CCSD(T)//ωB97X-D3(BJ) gives gaseous Y(SH) (name: (sulfanyl)yttrium) (remark: not checked against measurements) a vertical ionization potential of 6.50 eV, an adiabatic ionization energy (AIE) of 6.49 eV, a vertical electron affinity of 0.47 eV, an AEA of 0.55 eV and an anion VDE of 0.57 eV.

RPBE//rev-vdW-DF2 gives Ru(CH2CHCHCH2)(PhEt) adsorbed on Ru(0001) precovered with 10.1 H per nm² (1.59 nm² cell, PhEt: ethylbenzene) (remark: the same calculation in rev-vdW-DF2 missed its lab check on clean surfaces; the search may have missed a lower arrangement of the layer) a surface binding energy of the adsorbate, Eb (negative if bound) of 0.02 eV and an adsorption energy relative to that on the clean surface (positive = destabilized) of 0.42 eV.